DFT results

Q: What does DFT (r2SCAN) give for zinc blende GaN with Mg on 4.17% of the cation sites and Sn on 4.17% of the cation sites (stress-free, one quasi-random Ga44Mg2Sn2N48 cell) (remark: the same calculation in HSE06 missed its lab check)?
A: The calculated band gap (counting any defect levels) is 1.65 eV.

Task: estimate the DFT (r2SCAN) result for Mo:MgZnO2 (Pmc2₁) at [Mo] = 6.6×10²⁰ cm⁻³, i.e. 3.12% of the Zn sites (ordered alloy, periodic array of neutral dopants, at the undoped r2SCAN lattice, site symmetry 1, no spin-orbit coupling) (remark: the same calculation in HSE06 missed its lab check; another form is close in energy, and other methods may prefer it).
Answer: rise of the absorption edge (undoped host with as many electrons in rigid bands) 0.760 eV, optical effective mass (undoped host with as many electrons in rigid bands) 0.439 m_e and unscreened plasma energy (undoped host with as many electrons in rigid bands) 1.44 eV

Task: estimate the DD-r2SCAN result for the (Mg(Si) + C(i)) complex in 4H-carborundum [P63mc] (at a cubic (k) Si lattice site, total spin moment 0 μB in the 0 charge state and 1 μB in the -1 charge state) (remark: such barriers missed their lab check, and real ones can be far lower).
Answer: classical capture barrier from the configuration-coordinate curves (hole capture at charge -1) 1.96 eV and Marcus capture barrier (hole capture at charge -1) 0.53 eV

Q: What does harmonic transition-state theory on rev-vdW-DF2 give for the reaction Rh(hfac)(CO)2* → Rh(hfac)(CO)* + CO* on Rh(111) precovered with 11.4 Al per nm² (1.57 nm² cell, hfac: hexafluoroacetylacetonate) (remark: this method missed its lab check on clean surfaces' barriers; the layer has a lower arrangement that the search missed; the surface itself rearranges; the search may have missed a lower arrangement of the layer; may be too fast, as any rise to the separated fragments isn't counted)?
A: The log10 of the reaction probability per collision from the gas (300 °C) is 0.0.

Task: estimate the HSE06 on r2SCAN+rVV10 geometries result for w-GaN:In with In at 16.7% of cation sites (film orientation (0001), biaxial strain +3%, one Ga40In8N48 SQS, switching path: uniform, via layered hexagonal).
Answer: calculated band gap (at the transition state) 2.39 eV

Q: What does rev-vdW-DF2 give for surface-bound Co(CH3N(CH2)CH2CH2N(CH3)CH3)Cl2 on CoSi2 (110), Co/Si-terminated (remark: this method missed its lab check; some starts fell apart, so it may be short-lived)?
A: The formation energy (against Co(s), CH4(g), NH3(g), HCl(g) and H2(g)) is 2.47 eV.

Q: What does DFT (r2SCAN) give for a Ga atom (bonded to 4 O; 3.09 Å from the defect) at an O vacancy (charge +2; the missing O was bonded to 1 Ga and 3 Zn; nearest metals Zn at 2.0 Å, Zn at 2.4 Å, Zn at 2.6 Å, Ga at 2.6 Å and Zn at 3.0 Å) in a-Ga-Zn-O (cation ratio Ga:Zn = 1:5) (remark: not checked against measurements; a learned potential made the glass; without the cell's charged background, about 0.2 eV higher per unit of positive charge; with the core hole its sign may differ)?
A: The initial-state Ga 1s binding-energy shift (relative to its element's mean in the defect-free film) is 0.03 eV and the initial-state Ga 1s binding-energy shift (relative to the same atom without the defect) is 0.25 eV.

Q: What does r2SCAN+rVV10 give for one H2O molecule in Y2Si2O7 (amorphous) (at one cell's bottleneck, in a ring of 3 Y, 3 Si and 6 O atoms, centred 1.95 Å from the nearest atom of the undisturbed glass, closest contact H to O 1.47 Å, at the transition state) (remark: a learned potential made the glass; for the intact gas, which may also react with the glass; a lower path may be missing)?
A: The harmonic wavenumber of the guest with the glass held still (7th highest mode) is 410 cm-1 and the harmonic wavenumber of the guest with the glass held still (8th highest mode) is 370 cm-1.

Task: estimate the LC-ωPBE-D3(BJ)/SMD//B3LYP-D4 result for the hydrolysis of the Si–C bond of Si(OH)3-CH3 (a low-k organosilicate cluster model) in aqueous solution (explicit solvation +6 H2O, pure water, dissociative mechanism) (remark: this method missed its lab check; no saddle was found, so a constrained structure stands in for it).
Answer: Gibbs energy of the second transition state relative to the separated reactants (Si-O forms, 25 °C) 137.7 kJ/mol

Q: What does hybrid DFT (HSE06) give for O vacancy with added S near the amorphous HfO2/amorphous InGaZn4O7 interface (depth in a-HfO2 = 0.2 Å, relative to interface 1) (remark: one site in one model; the defect moves or rebonds away from this site; its depth differs with its charge)?
A: The net spin moment (charge state +5) is 1 μB, the length of the S atom's shortest bond, to O (charge state +5) is 1.513 Å, the intrinsic atomic orbital (IAO) charge of the S atom (charge state +5) is 1.26 e and the largest Hirshfeld spin of one atom, on S (charge state +5) is 0.48 μB.

Q: What does ωB97X-D3(BJ) give for the gas-phase oxidative addition Rh(CH2CHCH2)(CO)2 + SiHCl3 → RhH(CH2CHCH2)(SiCl3)(CO)2 (remark: a species has a lower, rearranged form)?
A: The Hirshfeld charge on the Rh in the product is 0.23 e.

Q: What does hybrid DFT (HSE06) give for B on In's site in InAl7N8 [Cm] (an ordered alloy)?
A: The zero phonon line (electron capture at charge +1) is 3.94 eV, the relaxation energy (electron capture at charge +1) is 1.33 eV, the mean phonon energy (electron capture at charge +1) is 59 meV, the lower bound on the Huang Rhys factor (electron capture at charge +1) is 22.5, the classical barrier to nonradiative capture (electron capture at charge +1) is 1.28 eV and the emission peak if radiative (electron capture at charge +1) is 2.61 eV.

Q: What does PBEsol ΔSCF on r2SCAN+rVV10 geometries give for a C atom (in a molecule with no bond to the surface; bonded to H and 2 C; one of 5 alike) of intact adsorbed aniline on Ru(0001) with 1 ML of H in fcc sites (θ = 0.99 nm⁻²) (remark: its lab check passed, but had no case like this)?
A: The core-level C 1s binding energy (from the Fermi level, calibrated to one measured line) is 283.89 eV.

Q: What does HSE06 on r2SCAN geometries give for an O atom (bonded to 2 Ga and 2 Zn; 2.88 Å from the defect) at an O vacancy holding one H (charge +1; as H on metal; the missing O was bonded to 1 In, 1 Ga and 1 Zn; nearest metals Ga at 1.9 Å, Zn at 2.2 Å, Zn at 2.7 Å, In at 3.0 Å and Ga at 3.7 Å) in In-Ga-Zn oxide (amorphous, 2:1:2 metal atomic ratio) (remark: such values missed their lab check; a learned potential made the glass)?
A: The quadrupole coupling C_Q of ¹⁷O is -3.74 MHz.

Q: What does DFT (r2SCAN) give for a Be(Al) center in alpha-aluminium oxide [R-3c] (charge 0, C1 but nearly C3 symmetry, local vibrational mode: the only one) (remark: its lab check passed, but had no case like this; a nearby empty level may soften the modes too much; may lie within the host's longitudinal optical band)?
A: The isotope shift of the harmonic wavenumber (¹⁸O in place of ¹⁶O at an O 1.59 Å from the defect's Be) is -6.0 cm-1.

Task: estimate the hybrid DFT (HSE06) result for an O vacancy plus H close to the interface between orthorhombic-phase Hf0.5Zr0.5O2(100) and amorphous SiO2 (orthorhombic Hf0.5Zr0.5O2 side, distance to interface 1 = 1.8 Å) (remark: one site in one model; the defect moves or rebonds away from this site; the passivant doesn't stay bonded at the defect; a nearby site is lower; a lower state of another sort isn't counted; includes a wider rearrangement of the stack; its depth differs with its charge; not checked against measurements).
Answer: binding energy (positive if bound) relative to a free H atom (Fermi level at the VBM of orthorhombic Hf0.5Zr0.5O2) 4.66 eV and binding energy (positive if bound) relative to a free H atom (Fermi level at mid-gap of orthorhombic Hf0.5Zr0.5O2) 1.88 eV

Q: What does rev-vdW-DF2 give for SiIN(CH3)2 adsorbed on Mo/Si-terminated tetragonal MoSi2(110) (remark: this method missed its lab check; an adsorbate has partly split; some starts fell apart, so it may be short-lived)?
A: The formation energy (against CH4(g), NH3(g), SiH4(g), HI(g) and H2(g)) is -1.19 eV.

Q: What does DFT (r2SCAN) give for an O atom (bonded to 4 Zn; 3.58 Å from the defect) at interstitial H (charge -1; as a hydroxyl; nearest metals Zn at 2.5 Å, Ga at 2.5 Å, Zn at 2.6 Å, Zn at 2.7 Å and Zn at 3.0 Å) in a-Ga-Zn-O (cation ratio Ga:Zn = 1:2) (remark: such values missed their lab check; a learned potential made the glass; metals trap two of the electrons, and in HSE06 such forms are almost never as stable as charge +1; includes a lasting rearrangement of the glass)?
A: The quadrupole coupling C_Q of ¹⁷O is -2.45 MHz and the field-gradient asymmetry η is 0.14.

Task: estimate the DFT-PBEsol result for the band of the torsion of CH3 bonded to C (mixed with the Hf-N stretch of N bonded to two C and Hf; one mode per cell) at the reacting site before the step (O)2Hf(NEtMe)2* + H2O → (O)2Hf(NEtMe)(OH)* + HNEtMe (earlier: Hf(NEtMe)4 binds at O-H and loses NEtMe as HNEtMe, then the grafted group loses NEtMe as HNEtMe to another O-H) on amorphous SiO2 with 4.1 OH per nm² (1.5 nm² cell) (remark: such values missed their lab check in r2SCAN+rVV10; one small patch, and a learned potential made the glass; less sure, as it couples to atoms that were held).
Answer: harmonic wavenumber 291 cm-1

Task: estimate the DFT (r2SCAN) result for Hg on Sn's site in rutile SnO2 [P42/mnm] (net spin 2 μB at charge 0 and 1 μB at charge -1) (remark: such barriers missed their lab check, and real ones can be far lower).
Answer: Marcus capture barrier (electron capture at charge 0) 0.01 eV, classical capture barrier from the configuration-coordinate curves (hole capture at charge -1) 0.04 eV and Marcus capture barrier (hole capture at charge -1) 0.03 eV

Task: estimate the HISS result for substitutional N on an O site with added H near the amorphous SiO2/amorphous InGaZnO4 interface (depth in a-InGaZnO4 = 1.1 Å, relative to interface 2) (remark: one site in one model; includes a wider rearrangement of the stack; the passivant doesn't stay bonded at the defect; an unsure charge correction; not checked against measurements).
Answer: binding energy (positive if bound) relative to a free H atom (charge +2 before and after) 3.15 eV

Q: What does PBEsol (partly with r2SCAN force constants) + T-matrix and Boltzmann transport give for a Na(B) center in cubic boron monoarsenide (1E20 defects/cm3 of charge -2, Na shifted off its lattice site (interstitial-like, adjacent vacancy), phonon scattering by carriers not included) (remark: the same calculation in r2SCAN missed its lab check on dopants that give free carriers; from a small supercell, whose images affect the defect strongly; rough, as a distortion around the defect is nearly unstable)?
A: The lattice thermal conductivity at 300 K (with only the defect's mass change) is 955 W/(m K) and the lattice thermal conductivity at 300 K (with only the defect's force-constant change) is 91.2 W/(m K).

Task: estimate the r2SCAN + defect scattering theory result for the (O(i) + V(Al)) complex in tantalum trialuminide [I4/mmm] (V_Al on the 2b site, D0₂₂ type) (remark: not checked against measurements; only the initial slope, as a whole at.% may add far less; spin-orbit coupling would change it; probably only metastable against splitting into two defects).
Answer: residual resistivity in the dilute limit (averaged over directions) 281 μΩ cm per at.%, residual resistivity in the dilute limit (along a) 286 μΩ cm per at.% and residual resistivity in the dilute limit (along c) 271 μΩ cm per at.%

Q: What does HISS give for a Fe(Zr) center in monoclinic zirconium oxide (net magnetization 5 μB (q = +1), 4 μB (q = 0)) (remark: the spin is unsure; this method missed its lab check)?
A: The transition level above valence band (+1/0) is 1.33 eV and the transition level below conduction band (+1/0) is 4.81 eV.